Calculated properties

Crystal & Space group & Functional & Result \\
\hline
delta-InNi & Pm3̄m & r²SCAN & mass density 9.54 g/cm^3; energy above the convex hull of competing phases 110 meV/atom; cohesion energy 3.62 eV per atom; DOS at EF 0.43 per eV per atom \\
Br₃La₄Rh₂ & P3̄m1 & r2SCAN+rVV10 & mass density 6.14 g/cm^3; energy above the convex hull of competing phases 38 meV/atom; cohesion energy 5.08 eV per atom; DOS at EF 0.55 per eV per atom \\
Al₂CaZn₂ & I4/mmm & r2SCAN+rVV10 & mass density 3.97 g/cm^3; energy above the convex hull of competing phases -34 meV/atom; cohesion energy 2.94 eV per atom; DOS at EF 0.34 per eV per atom \\
PbS₄Tm₂ & Pnma & r2SCAN+rVV10 & mass density 6.80 g/cm^3; energy above the convex hull of competing phases -18 meV/atom \\
alpha-BaO₈P₂Zr & C2/m & r2SCAN+rVV10 & mass density 3.94 g/cm^3; energy above the convex hull of competing phases -11 meV/atom; cohesion energy 6.29 eV per atom \\
C₃MnSc₃ & Cmcm & r²SCAN & mass density 4.06 g/cm^3; energy above the convex hull of competing phases 28 meV/atom; cohesion energy 5.96 eV per atom; DOS at EF 0.56 per eV per atom \\
Sr6Mn3FeO14 & Amm2 & r²SCAN & mass density 5.54 g/cm^3; energy above the convex hull of competing phases 16 meV/atom; cohesion energy 5.34 eV per atom; DOS at EF 0.05 per eV per atom \\
N₂Sc₃Sn & P6₃/mmc & r²SCAN & mass density 5.20 g/cm^3; energy above the convex hull of competing phases 6 meV/atom; cohesion energy 5.83 eV per atom; DOS at EF 0.21 per eV per atom \\
CaLiP & Pnma & r²SCAN & mass density 2.27 g/cm^3; energy above the convex hull of competing phases -80 meV/atom; cohesion energy 3.55 eV per atom \\
Hf₂NTi & R3̄m & r²SCAN & mass density 10.66 g/cm^3; energy above the convex hull of competing phases 152 meV/atom; cohesion energy 6.48 eV per atom; DOS at EF 0.61 per eV per atom \\
Sr2La2CoFeO8 & Cmmm & r²SCAN & mass density 6.32 g/cm^3; energy above the convex hull of competing phases 6 meV/atom; cohesion energy 5.90 eV per atom \\
LiPSn & P6₃mc & r2SCAN+rVV10 & mass density 3.93 g/cm^3; cohesion energy 3.23 eV per atom \\
Ca3Cu4 & Immm & r²SCAN & mass density 4.07 g/cm^3; energy above the convex hull of competing phases 23 meV/atom; cohesion energy 3.20 eV per atom; DOS at EF 0.46 per eV per atom \\
Cd₂MgTe₃ & Cc & r2SCAN+rVV10 & mass density 5.11 g/cm^3; energy above the convex hull of competing phases 1 meV/atom; cohesion energy 2.67 eV per atom \\
Au₁₁BaGa & C2/m & r²SCAN & mass density 15.44 g/cm^3; energy above the convex hull of competing phases 19 meV/atom; cohesion energy 3.50 eV per atom; DOS at EF 0.26 per eV per atom \\
Rb16SrHg7F32 & P4/mmm & r²SCAN & mass density 4.94 g/cm^3; energy above the convex hull of competing phases 16 meV/atom; cohesion energy 3.31 eV per atom \\